Relaxed structures from a DFT study of these cases:
- P on Si's site with added H near the interface of SiO2 on Si(001)
- P on Si's site near the interface of SiO2 on Si(001)

They can include metastable forms and reference structures, such as a clean host or a free molecule. Learned potentials proposed many of the starting structures, and made any amorphous part.

A periodic cell (H7O86PSi165, charge +1, net moment 1 μB), relaxed in r2SCAN:
259
Lattice="12.1738 0 0 0 12.1738 0 -0.3008 0.1299 29.8115" pbc="T T T"
O 0.977 8.324 0.006
O 5.981 6.068 0.105
Si 9.368 11.247 0.11
O 3.818 1.382 0.22
Si 2.471 8.949 0.405
Si 2.266 0.921 0.539
O 10.422 10.083 0.482
Si 4.492 5.551 0.638
Si 11.739 7.675 0.636
Si 7.121 10.564 0.626
Si 5.297 1.914 0.703
Si 11.914 3.905 0.733
Si 7.468 6.62 0.672
Si 9.567 3.28 0.892
O 9.884 0.299 1.018
Si 2.327 10.979 1.684
Si 3.526 7.338 1.827
Si 6.119 0.072 1.928
Si 7.207 8.588 1.934
Si 10.913 9.428 1.926
Si 1.119 2.429 1.951
Si 8.419 4.963 2.033
Si 12.109 5.864 1.986
Si 4.826 3.732 2.071
Si 9.665 1.391 2.22
Si 5.33 8.007 3.244
Si 0.519 10.414 3.168
Si 4.177 11.556 3.15
Si 2.923 3.135 3.317
Si 1.771 6.637 3.261
Si 9.043 9.089 3.332
Si 7.808 0.683 3.437
Si 6.648 4.282 3.41
Si 10.252 5.55 3.387
Si 11.585 1.778 3.452
Si 1.127 8.544 4.546
Si 3.546 1.214 4.567
Si 5.994 6.175 4.644
Si 4.753 9.8 4.634
Si 10.877 3.674 4.695
Si 2.366 4.912 4.725
Si 8.444 10.956 4.673
Si 12.125 12.104 4.727
Si 7.205 2.477 4.789
Si 9.653 7.338 4.761
Si 1.777 0.603 6.024
Si 5.332 1.83 6.025
Si 0.52 4.301 6.048
Si 4.202 5.524 6.042
Si 11.521 7.966 6.02
Si 2.931 9.151 5.978
Si 6.596 10.364 6.016
Si 9.063 3.067 6.08
Si 7.801 6.731 6.062
Si 10.259 11.552 6.052
Si 9.663 1.224 7.403
Si 1.139 2.45 7.371
Si 4.773 3.672 7.386
Si 8.425 4.896 7.415
Si 12.095 6.13 7.392
Si 3.567 7.348 7.383
Si 7.204 8.553 7.415
Si 10.875 9.748 7.422
Si 2.352 10.956 7.389
Si 5.984 12.189 7.383
Si 7.816 0.634 8.742
Si 11.489 1.853 8.747
Si 2.951 3.073 8.743
Si 1.746 6.722 8.747
Si 4.169 11.565 8.75
Si 6.596 4.267 8.762
Si 10.264 5.515 8.75
Si 5.39 7.93 8.774
Si 9.04 9.139 8.78
Si 0.521 10.384 8.767
Si -0.081 0.048 10.12
Si 3.558 1.239 10.092
Si 7.221 2.455 10.123
Si 10.887 3.687 10.11
Si 2.363 4.897 10.11
Si 5.986 6.083 10.144
Si 9.627 7.291 10.143
Si 1.11 8.533 10.104
Si 4.779 9.756 10.119
Si 8.43 10.992 10.107
Si 2.936 9.13 11.443
Si 1.745 0.649 11.48
Si 5.378 1.841 11.458
Si 9.051 3.1 11.472
Si 0.559 4.274 11.472
Si 4.156 5.493 11.519
Si 7.813 6.672 11.53
Si 11.459 7.906 11.474
Si 6.602 10.39 11.464
Si 10.255 11.623 11.462
Si 9.668 1.299 12.827
Si -0.054 6.067 12.844
Si 7.171 8.545 12.8
Si 10.82 9.754 12.771
Si 2.328 10.952 12.771
Si 5.99 12.214 12.833
Si 1.185 2.481 12.879
Si 4.782 3.641 12.854
Si 8.442 4.844 12.947
Si 3.519 7.341 12.856
Si 8.973 9.205 14.121
Si 0.496 10.299 14.083
Si 4.135 11.544 14.135
Si 7.825 0.737 14.168
Si 11.518 1.863 14.192
Si 10.339 5.488 14.239
Si 5.342 7.992 14.175
Si 3.03 2.995 14.301
Si 6.547 4.234 14.28
Si 1.717 6.704 14.262
Si 9.696 7.394 15.434
Si -0.106 12.115 15.406
Si 5.934 6.174 15.489
Si 8.365 11.063 15.46
Si 3.588 1.09 15.631
Si 2.535 4.911 15.606
Si 1.047 8.548 15.574
Si 4.755 9.789 15.578
Si 7.099 2.388 15.722
Si 10.968 3.397 15.944
Si 7.896 6.63 16.651
Si 10.283 11.421 16.747
Si 1.762 0.112 16.791
Si 6.434 10.93 16.796
Si 8.754 3.575 16.947
P 0.76 4.33 16.931
Si 11.235 8.447 16.873
Si 2.81 9.375 16.855
Si 5.53 1.04 17.009
H 11.156 2.311 17.016
O 8.209 5.098 17.137
Si 4.302 5.584 17.068
O 10.73 9.934 17.284
O 2.293 10.842 17.366
O 0.464 5.74 17.569
H 4.787 4.348 17.751
H 10.047 0.123 17.923
O 7.821 7.663 17.908
O 1.236 0.864 18.143
O 1.206 3.477 18.184
O 3.041 8.433 18.192
O 6.87 10.189 18.207
O 11.36 7.772 18.361
O 9.002 3.117 18.497
Si 4.128 7.326 18.693
O 10.39 5.349 18.829
Si 11.691 6.28 18.819
Si 7.015 8.702 18.84
Si 1.626 2.125 19.045
O 5.521 8.1 18.983
Si 4.639 1.336 19.22
O 3.224 2.184 19.255
Si 9.61 4.149 19.599
O 4.35 12.013 19.809
O 5.655 2.135 20.192
O 0.352 6.225 20.17
O 3.703 6.731 20.164
O 7.83 8.817 20.222
O 0.781 2.057 20.41
O 10.718 3.393 20.45
O 8.455 4.8 20.484
H 2.143 11.039 20.595
O 6.064 5.746 20.809
H 2.397 7.893 21.05
O 10.62 0.863 21.131
O 8.039 1.487 21.077
O 8.727 11.149 21.113
Si 3.477 11.402 21.066
Si 11.526 2.213 21.169
Si 4.702 6.373 21.421
Si 6.589 2.043 21.515
Si 8.127 9.71 21.544
Si 9.134 0.438 21.647
Si 7.275 4.979 21.554
Si 0.51 6.909 21.639
O 1.652 8.044 21.642
O 4.209 10.108 21.698
O 11.291 7.606 22.042
O 6.772 3.54 22.097
O 3.379 0.38 22.2
O 5.063 7.72 22.218
O 4.001 5.256 22.344
O 6.727 9.843 22.327
O 9.205 9.04 22.52
O 5.897 1.096 22.641
O 0.815 5.671 22.629
Si 5.242 9.278 22.612
O 11.769 2.693 22.689
O 7.741 5.876 22.818
Si 4.369 1.151 23.216
O 3.929 2.699 23.169
O 9.947 4.594 23.19
Si 10.395 8.23 23.224
O 9.046 0.517 23.26
Si 3.882 4.238 23.602
Si 10.985 3.533 23.836
Si 8.944 5.666 23.884
O 9.737 7.048 24.124
Si 1.084 5.308 24.176
O 11.312 9.141 24.205
O 4.991 9.446 24.208
O 2.454 4.485 24.301
O 11.323 0.257 24.442
Si 9.865 0.934 24.584
O 4.272 0.46 24.682
O 10.091 2.528 24.723
O -0.104 4.342 24.72
O 5.053 4.521 24.688
O 1.722 12.004 24.95
O 1.156 6.672 25.018
O 4.812 7.061 25.132
O 8.401 5.104 25.285
Si 5.447 8.512 25.46
O 7.074 8.492 25.597
Si 0.243 12.166 25.591
Si 11.197 9.381 25.817
Si 3.108 12.281 25.758
O 9.091 0.444 25.891
Si 4.954 5.632 25.867
O 9.603 9.43 26.072
O -0.227 10.756 26.275
Si 1.132 7.379 26.472
O 2.278 8.522 26.498
O 0.332 1.321 26.555
O 11.878 8.141 26.625
Si 8.091 9.264 26.607
O 2.928 1.397 26.73
O 3.326 11.006 26.722
Si 7.751 5.074 26.758
O 3.682 5.262 26.77
O 6.289 5.76 26.756
O 7.472 10.751 26.802
O 4.834 8.975 26.89
O 7.446 3.554 27.192
Si 8.294 12.094 27.175
Si 3.336 9.482 27.256
Si 1.571 1.929 27.452
O 1.759 3.551 27.609
O 1.386 6.209 27.583
O 7.28 1.032 27.744
Si 2.48 5.009 27.81
O 8.738 5.866 27.774
O 8.193 8.472 28.011
Si 7.287 2.506 28.403
O 9.333 11.726 28.358
Si 8.747 7.154 28.792
O 3.024 9.388 28.845
O 1.279 1.212 28.879
H -0.154 4.273 29.136
O 5.897 2.594 29.246
H 6.031 10.476 29.196
O 8.566 2.786 29.346
O 3.16 5.157 29.277
O 10.277 7.419 29.326

A periodic cell (H7O86PSi165, charge +1, net moment 1 μB), relaxed in r2SCAN:
259
Lattice="12.1738 0 0 0 12.1738 0 -0.3008 0.1299 29.8115" pbc="T T T"
O 0.976 8.328 0.003
O 5.977 6.075 0.102
Si 9.365 11.254 0.109
O 3.815 1.39 0.217
Si 2.471 8.952 0.404
Si 2.264 0.928 0.539
O 10.418 10.089 0.478
Si 4.49 5.556 0.64
Si 11.737 7.681 0.633
Si 7.119 10.571 0.625
Si 5.295 1.922 0.698
Si 11.911 3.912 0.731
Si 7.467 6.623 0.665
Si 9.562 3.286 0.89
O 9.883 0.304 1.019
Si 2.325 10.985 1.68
Si 3.522 7.343 1.827
Si 6.117 0.081 1.926
Si 7.206 8.593 1.929
Si 10.91 9.434 1.922
Si 1.116 2.437 1.95
Si 8.415 4.969 2.032
Si 12.103 5.871 1.985
Si 4.825 3.738 2.07
Si 9.662 1.398 2.219
Si 4.174 11.562 3.147
Si 5.329 8.013 3.241
Si 0.515 10.421 3.163
Si 2.92 3.144 3.314
Si 1.766 6.644 3.26
Si 9.04 9.096 3.33
Si 7.805 0.692 3.438
Si 6.644 4.288 3.411
Si 10.246 5.558 3.387
Si 11.581 1.787 3.452
Si 1.122 8.552 4.543
Si 3.543 1.222 4.562
Si 5.989 6.182 4.644
Si 4.75 9.806 4.63
Si 10.872 3.683 4.697
Si 2.361 4.92 4.723
Si 8.439 10.962 4.671
Si 12.121 12.112 4.724
Si 7.202 2.486 4.792
Si 9.646 7.346 4.762
Si 1.775 0.611 6.017
Si 5.327 1.834 6.023
Si 0.516 4.31 6.049
Si 4.195 5.533 6.04
Si 11.517 7.974 6.019
Si 2.926 9.158 5.974
Si 6.59 10.369 6.015
Si 10.256 11.559 6.05
Si 9.06 3.078 6.085
Si 7.793 6.739 6.065
Si 9.658 1.23 7.402
Si 1.135 2.456 7.368
Si 4.766 3.678 7.38
Si 8.422 4.91 7.422
Si 12.094 6.141 7.394
Si 3.559 7.356 7.383
Si 7.192 8.56 7.419
Si 10.87 9.756 7.42
Si 2.35 10.967 7.381
Si 5.977 12.193 7.383
Si 7.81 0.638 8.74
Si 11.485 1.857 8.743
Si 2.947 3.077 8.74
Si 6.586 4.273 8.757
Si 10.266 5.533 8.758
Si 1.743 6.732 8.754
Si 5.373 7.939 8.782
Si 9.033 9.145 8.775
Si 0.522 10.395 8.758
Si 4.162 11.568 8.751
Si -0.088 0.052 10.117
Si 3.552 1.242 10.091
Si 7.207 2.46 10.115
Si 10.882 3.693 10.103
Si 2.361 4.9 10.11
Si 5.977 6.087 10.141
Si 1.111 8.556 10.104
Si 4.76 9.764 10.136
Si 8.42 10.992 10.104
Si 9.632 7.316 10.153
Si 1.737 0.653 11.476
Si 5.371 1.838 11.458
Si 9.039 3.106 11.455
Si 0.553 4.278 11.465
Si 4.154 5.487 11.526
Si 7.808 6.673 11.516
Si 11.473 7.955 11.485
Si 2.917 9.139 11.476
Si 6.595 10.388 11.466
Si 10.245 11.623 11.456
Si 9.646 1.297 12.799
Si -0.051 6.102 12.803
Si 7.171 8.539 12.791
Si 10.822 9.802 12.816
Si 2.302 10.977 12.807
Si 5.985 12.213 12.835
Si 1.174 2.476 12.873
Si 4.783 3.632 12.866
Si 8.431 4.85 12.927
Si 3.522 7.334 12.869
Si 8.964 9.194 14.128
Si 4.138 11.534 14.144
Si 7.821 0.729 14.164
Si 11.472 1.899 14.159
Si 10.345 5.529 14.19
Si 5.364 7.963 14.179
Si 0.481 10.373 14.161
Si 3.02 2.973 14.303
Si 6.563 4.212 14.288
Si 1.705 6.693 14.253
Si 9.677 7.391 15.44
Si 8.327 11.043 15.45
Si 5.943 6.14 15.505
Si 3.6 1.074 15.646
Si 10.899 3.698 15.609
Si 2.503 4.879 15.607
Si 1.033 8.549 15.557
Si 4.759 9.757 15.565
Si 11.977 0.192 15.699
Si 7.142 2.375 15.739
H 11.819 1.377 16.728
Si 7.913 6.568 16.675
Si 2.828 9.291 16.829
Si 6.411 10.911 16.802
Si 10.178 11.369 16.824
Si 8.867 3.528 16.907
P 0.686 4.264 16.876
Si 11.239 8.415 16.866
Si 1.839 12.228 16.887
Si 5.541 1.049 17.026
O 8.272 5.038 17.14
Si 4.295 5.525 17.063
O 10.695 9.884 17.284
O 2.343 10.754 17.36
O 0.455 5.634 17.61
H 4.788 4.277 17.716
O 7.838 7.597 17.938
O 1.041 3.265 18.044
H 9.865 12.147 18.05
O 3.047 8.344 18.161
O 6.875 10.139 18.188
O 1.446 0.692 18.338
O 11.427 7.747 18.347
O 9.197 3.062 18.44
Si 4.142 7.261 18.69
Si 11.714 6.259 18.844
Si 7.021 8.66 18.838
O 10.372 5.396 18.899
O 5.526 8.054 18.972
Si 1.647 2.098 19.063
Si 4.622 1.407 19.223
O 3.238 2.326 19.248
Si 9.639 4.126 19.593
O 4.286 12.091 19.805
O 5.657 2.168 20.205
O 0.4 6.216 20.18
O 3.708 6.695 20.168
O 7.83 8.81 20.22
O 0.793 2.089 20.424
O 8.392 4.68 20.418
O 10.739 3.431 20.506
H 2.142 11.01 20.621
O 6.061 5.718 20.817
O 10.623 0.883 21.123
O 8.031 1.477 21.071
H 2.42 7.881 21.055
O 8.743 11.147 21.109
Si 3.469 11.419 21.069
Si 11.54 2.226 21.19
Si 4.709 6.362 21.43
Si 6.587 2.036 21.527
Si 7.276 4.939 21.541
Si 8.146 9.704 21.538
Si 9.14 0.441 21.64
Si 0.542 6.892 21.655
O 1.693 8.019 21.672
O 4.261 10.143 21.667
O 11.323 7.594 22.047
O 6.773 3.522 22.141
O 3.357 0.378 22.222
O 5.071 7.73 22.193
O 6.758 9.831 22.342
O 4.008 5.264 22.374
O 9.237 9.032 22.496
O 5.886 1.072 22.633
O 0.827 5.648 22.643
Si 5.26 9.286 22.596
O 11.788 2.672 22.719
O 7.789 5.863 22.765
Si 4.365 1.145 23.224
O 3.942 2.697 23.177
O 9.971 4.582 23.2
Si 10.416 8.223 23.218
O 9.054 0.527 23.253
Si 3.892 4.233 23.621
Si 11.001 3.521 23.858
Si 8.96 5.66 23.869
O 9.748 7.044 24.114
Si 1.095 5.296 24.193
O 11.321 9.138 24.206
O 4.988 9.445 24.191
O 2.464 4.473 24.323
O 11.322 0.248 24.446
Si 9.866 0.93 24.585
O 4.275 0.458 24.692
O 10.098 2.522 24.741
O -0.093 4.332 24.744
O 5.061 4.514 24.71
O 1.161 6.668 25.024
O 1.723 12.002 24.955
O 4.82 7.059 25.121
O 8.384 5.114 25.265
Si 5.446 8.515 25.447
O 7.073 8.501 25.586
Si 0.243 12.164 25.595
Si 11.196 9.38 25.817
Si 3.107 12.281 25.765
O 9.081 0.436 25.884
Si 4.958 5.638 25.875
O 9.601 9.434 26.065
O -0.227 10.754 26.279
Si 1.129 7.38 26.476
O 2.273 8.526 26.499
O 0.331 1.323 26.554
O 11.873 8.138 26.625
Si 8.089 9.267 26.6
O 2.926 1.4 26.733
Si 7.753 5.08 26.748
O 3.324 11.008 26.732
O 3.683 5.281 26.778
O 6.293 5.771 26.764
O 7.468 10.752 26.805
O 4.831 8.976 26.876
O 7.449 3.56 27.183
Si 8.288 12.096 27.174
Si 3.335 9.481 27.255
Si 1.569 1.935 27.452
O 1.76 3.556 27.606
O 1.383 6.213 27.59
O 7.276 1.039 27.738
Si 2.479 5.015 27.814
O 8.748 5.87 27.759
O 8.191 8.47 28.001
Si 7.284 2.514 28.396
O 9.329 11.736 28.358
Si 8.748 7.154 28.783
O 3.029 9.382 28.845
O 1.275 1.22 28.88
H -0.158 4.281 29.135
O 5.894 2.603 29.239
H 6.028 10.486 29.195
O 8.561 2.794 29.342
O 3.155 5.158 29.282
O 10.275 7.423 29.321

A periodic cell (H7O86PSi165, charge +2), relaxed in r2SCAN:
259
Lattice="12.1738 0 0 0 12.1738 0 -0.3008 0.1299 29.8115" pbc="T T T"
O 0.974 8.333 0.004
O 5.98 6.076 0.101
Si 9.362 11.249 0.118
O 3.815 1.398 0.226
Si 2.469 8.955 0.399
Si 2.265 0.93 0.536
O 10.407 10.072 0.478
Si 4.493 5.557 0.629
Si 11.736 7.677 0.623
Si 7.113 10.574 0.62
Si 5.299 1.929 0.688
Si 11.904 3.913 0.723
Si 7.471 6.621 0.66
Si 9.558 3.28 0.887
O 9.892 0.284 1.043
Si 2.321 10.988 1.686
Si 3.519 7.342 1.824
Si 6.112 0.083 1.923
Si 1.107 2.441 1.948
Si 7.201 8.595 1.922
Si 10.903 9.428 1.922
Si 8.412 4.965 2.028
Si 12.101 5.87 1.984
Si 4.823 3.743 2.07
Si 9.658 1.396 2.222
Si 4.169 11.567 3.142
Si 5.324 8.014 3.233
Si 0.507 10.424 3.157
Si 2.915 3.146 3.306
Si 1.761 6.647 3.254
Si 9.031 9.097 3.326
Si 7.796 0.695 3.434
Si 6.642 4.289 3.408
Si 10.241 5.559 3.381
Si 11.575 1.793 3.452
Si 1.114 8.557 4.539
Si 3.534 1.225 4.561
Si 5.98 6.185 4.639
Si 4.741 9.807 4.624
Si 10.862 3.688 4.696
Si 2.349 4.92 4.718
Si 8.429 10.966 4.669
Si 12.11 12.115 4.721
Si 7.19 2.485 4.79
Si 9.636 7.347 4.756
Si 1.763 0.616 6.012
Si 5.314 1.84 6.021
Si 0.505 4.315 6.045
Si 4.186 5.534 6.031
Si 11.506 7.98 6.01
Si 2.916 9.166 5.966
Si 6.579 10.374 6.006
Si 10.243 11.566 6.045
Si 9.047 3.08 6.078
Si 7.786 6.74 6.056
Si 9.645 1.237 7.399
Si 1.118 2.46 7.365
Si 4.748 3.682 7.377
Si 8.403 4.909 7.414
Si 12.076 6.147 7.386
Si 3.542 7.357 7.37
Si 7.18 8.564 7.407
Si 10.859 9.763 7.414
Si 2.336 10.974 7.376
Si 5.958 12.196 7.379
Si 7.793 0.644 8.73
Si 11.47 1.866 8.742
Si 2.93 3.085 8.737
Si 10.244 5.535 8.744
Si 1.726 6.737 8.74
Si 4.142 11.578 8.749
Si 6.568 4.283 8.754
Si 5.357 7.951 8.761
Si 9.019 9.149 8.763
Si 0.508 10.406 8.752
Si -0.103 0.064 10.116
Si 3.528 1.254 10.092
Si 7.183 2.464 10.106
Si 10.868 3.707 10.098
Si 2.336 4.909 10.102
Si 5.94 6.099 10.126
Si 9.603 7.313 10.137
Si 1.096 8.56 10.085
Si 4.741 9.766 10.121
Si 8.395 10.997 10.089
Si 9.025 3.112 11.441
Si 11.453 7.942 11.449
Si 10.226 11.612 11.436
Si 1.716 0.67 11.487
Si 5.349 1.853 11.456
Si 0.536 4.288 11.47
Si 4.121 5.511 11.519
Si 7.76 6.712 11.497
Si 2.901 9.144 11.456
Si 6.57 10.403 11.45
Si 9.606 1.288 12.775
Si 4.746 3.658 12.847
Si -0.057 6.119 12.801
Si 7.125 8.567 12.796
Si 10.795 9.769 12.77
Si 2.294 10.974 12.78
Si 5.957 12.221 12.822
Si 1.147 2.501 12.897
Si 8.352 4.855 12.88
Si 3.482 7.349 12.875
Si 10.277 5.585 14.117
Si 8.941 9.21 14.11
Si 0.454 10.349 14.098
Si 4.111 11.552 14.134
Si 7.787 0.749 14.152
Si 11.442 1.861 14.17
Si 5.308 8.011 14.19
Si 3.01 3.005 14.316
Si 6.51 4.242 14.28
Si 1.673 6.737 14.3
Si 10.502 3.645 15.342
Si 9.65 7.416 15.439
Si 8.342 11.073 15.429
Si 5.95 6.196 15.488
Si 12.006 12.154 15.454
Si 3.577 1.097 15.631
Si 2.596 4.947 15.625
Si 1.025 8.608 15.601
Si 4.713 9.807 15.598
Si 7.046 2.377 15.723
Si 7.893 6.601 16.684
Si 1.732 0.196 16.794
H -0.038 3.608 16.799
Si 6.433 10.917 16.776
Si 10.221 11.418 16.769
Si 8.723 3.547 16.894
Si 11.208 8.457 16.868
Si 2.77 9.454 16.911
Si 5.518 1.004 17.008
Si 4.343 5.652 17.089
P 1.114 4.359 17.242
O 8.2 5.068 17.18
O 10.67 9.928 17.297
O 2.24 10.931 17.418
O 0.569 5.742 17.672
H 4.79 4.409 17.789
H 9.974 0.12 17.943
O 7.807 7.623 17.945
O 1.219 1.104 18.06
O 3.021 8.496 18.234
O 6.933 10.184 18.168
O 11.344 7.753 18.337
O 9.177 3.05 18.381
O 1.61 3.647 18.537
Si 4.126 7.395 18.72
O 10.451 5.32 18.838
Si 7.033 8.715 18.846
Si 11.711 6.297 18.865
O 5.515 8.176 18.992
Si 1.762 2.108 19.188
Si 4.777 1.197 19.269
O 3.332 1.96 19.416
Si 9.685 4.072 19.549
O 4.565 11.865 19.861
O 5.796 2.049 20.182
O 0.37 6.29 20.209
O 3.737 6.758 20.179
O 7.851 8.831 20.224
O 10.802 3.317 20.396
O 8.477 4.665 20.407
O 0.861 1.977 20.501
H 2.238 11.084 20.527
O 6.11 5.725 20.748
O 8.148 1.526 21.134
O 8.735 11.157 21.115
Si 3.572 11.337 21.071
O 10.689 0.812 21.184
Si 11.579 2.168 21.205
H 2.431 7.951 21.171
Si 4.76 6.345 21.405
Si 6.673 2.031 21.547
Si 7.323 4.95 21.493
Si 8.127 9.723 21.552
Si 9.19 0.416 21.686
Si 0.516 6.953 21.689
O 1.654 8.089 21.722
O 4.164 9.985 21.718
O 6.787 3.546 22.093
O 11.284 7.64 22.055
O 3.495 0.32 22.198
O 5.151 7.66 22.242
O 4.054 5.214 22.305
O 6.711 9.864 22.305
O 9.187 9.057 22.548
O 0.807 5.692 22.649
Si 5.262 9.228 22.625
O 5.977 1.098 22.68
O 11.795 2.701 22.705
O 7.817 5.877 22.723
Si 4.438 1.131 23.229
O 3.963 2.669 23.152
O 9.984 4.595 23.2
Si 10.385 8.249 23.243
O 9.078 0.467 23.295
Si 3.913 4.213 23.577
Si 11.011 3.533 23.857
Si 8.959 5.668 23.857
O 9.737 7.053 24.13
Si 1.109 5.302 24.184
O 11.311 9.153 24.219
O 5.017 9.419 24.217
O 2.477 4.47 24.255
O 11.357 0.255 24.45
Si 9.896 0.924 24.606
O 4.312 0.46 24.701
O 10.108 2.522 24.726
O -0.074 4.336 24.74
O 5.066 4.508 24.678
O 1.201 6.659 25.035
O 1.756 11.998 24.96
O 4.821 7.047 25.14
O 8.361 5.113 25.241
Si 5.465 8.492 25.477
O 7.092 8.477 25.613
Si 0.275 12.159 25.597
Si 11.212 9.383 25.832
Si 3.14 12.283 25.77
O 9.125 0.449 25.917
Si 4.953 5.612 25.862
O 9.62 9.429 26.099
O -0.202 10.753 26.287
Si 1.152 7.38 26.48
O 2.292 8.528 26.508
O 0.352 1.32 26.552
O 11.895 8.134 26.624
Si 8.102 9.267 26.616
O 2.949 1.399 26.742
Si 7.751 5.075 26.733
O 3.361 11.008 26.735
O 3.673 5.24 26.753
O 6.279 5.736 26.766
O 7.482 10.754 26.796
O 4.851 8.962 26.904
O 7.476 3.551 27.176
Si 8.298 12.097 27.179
Si 3.356 9.483 27.262
Si 1.585 1.929 27.452
O 1.757 3.55 27.616
O 1.398 6.215 27.6
O 7.274 1.032 27.736
O 8.743 5.883 27.735
Si 2.483 5.006 27.808
O 8.192 8.487 28.029
Si 7.289 2.51 28.387
O 9.328 11.737 28.373
Si 8.75 7.153 28.775
O 1.281 1.212 28.879
O 3.034 9.394 28.852
H -0.161 4.283 29.129
O 5.895 2.608 29.23
H 6.025 10.493 29.188
O 8.559 2.779 29.346
O 3.171 5.153 29.272
O 10.28 7.412 29.315
